Simulation summary

Mo(C6H6)2 bound to hydroxylated monoclinic HfO2(-111), areal OH densities: terminal 2.3/nm², bridging 2.3/nm² (coverage 0.76 per nm², intact) was studied in r²SCAN+rVV10, where its d_min(C_ads-Hf_surf) equals 2.93 Å, its largest adsorption-induced change in Mo-C bond length equals -0.023 Å and its largest-magnitude change in C-C bond length on adsorption (signed) equals 0.010 Å.